Formula, System, Theory, Remark, Quadrupole coupling C_Q of ¹⁷O [MHz]
a-InGaZnO (In:Ga:Zn = 5:1:6), "O atom (bonded to 2 In and 2 Zn at 2.00 to 2.21 Å), sample 3, generated by quenching, no defect introduced", LAK on r2SCAN geometries, such values missed their lab check; a learned potential made the glass, 3.05
a-InGaZnO (In:Ga:Zn = 2:1:3), "O atom (bonded to 2 In, 1 Ga and 1 Zn; 3.18 Å from the defect) at interstitial H (charge -1; as H on metal; nearest metals In at 1.7 Å, Ga at 2.6 Å, Zn at 2.7 Å, Ga at 2.8 Å and Zn at 3.1 Å)", HSE06 on r2SCAN geometries, such values missed their lab check; a learned potential made the glass; usually not the lowest form at this charge; includes a lasting rearrangement of the glass, -2.63